Computed values

Zn3BeS2Te2 (Pm)
functional: DFT-PBEsol
calculated band gap: 0.6 eV

Hf3Mn2Ir (P4/mmm), (101) surface, 12.0 Å film
functional: DFT (r2SCAN)
calculated band gap: 0.0 eV

UNCl (uranium nitride chloride) (P4/nmm, No. 129), (100) face, 15.3 Å film
functional: DFT (r2SCAN)
remark: doubtful
calculated band gap: 0.0 eV

ordered ScTe₀.₅S₀.₅ (R3m, No. 160), (11-20) face, 3.8 Å film
functional: DFT-PBEsol
calculated band gap: 0.0 eV

HfP2O6F2 (P-3m1), sheet, 3 layers
functional: HISS+SOC
calculated band gap: 7.9 eV

Mo₄InGeC₂ (P-6m2, No. 187)
functional: HISS
calculated band gap: 0.0 eV

IrRh₄ (I4/m, No. 87), (110) face, 12.7 Å film
functional: EV93
calculated band gap: 0.0 eV

AgCu₆ (Immm, No. 71), (010) face, 5.2 Å film
functional: vdW-DF-cx
calculated band gap: 0.0 eV